DFT results

Mg₂CdHgSe₄ (space group Cm) by sX-LDA (remark: doubtful: it includes the strain energy of another functional's geometry) -> energy of mixing from MgCdSe2 and MgHgSe2 in the Cm structure 0.230 meV/atom